Mg5OSe4 (space group Immm, no. 71)
functional: MACE-MPA-0 (machine-learned potential)
E_f: -1.36 eV atom⁻¹

Ga3InN2As2 (space group Pm, no. 6)
functional: PBEsol
cell volume per atom: 17.0 A^3/atom

WMo2O8 (tungsten molybdenum oxide) (space group P-3m1, no. 164)
functional: HSE06
remark: doubtful: it includes the strain energy of another functional's geometry
E_f: -1.90 eV atom⁻¹

Gd2Zr2O7 (space group C2/m)
functional: SevenNet-0+D3(BJ) (machine-learned potential)
cell volume per atom: 16.8 A^3/atom

NaIBr2 (space group R-3m, no. 166)
functional: PET-OMat-S (machine-learned potential)
cell volume per atom: 39.7 A^3/atom

Cd3Zn5S6Te2 (space group P3m1), -1.6% biaxial strain in the (0001) plane
functional: SevenNet-0+D3(BJ) (machine-learned potential)
cell volume per atom: 23.2 A^3/atom

PbSnZn2Se4 (lead tin zinc selenide) (space group R3m, no. 160)
functional: SevenNet-l3i5 (machine-learned potential)
remark: doubtful: this method may have relaxed the cell to another structure than the given one
cell volume per atom: 26.6 A^3/atom

SnZnSe2 (tin zinc selenide) (space group P3m1, no. 156)
functional: HSE06+D3(BJ)
calculated E_g^dir: 1.055 eV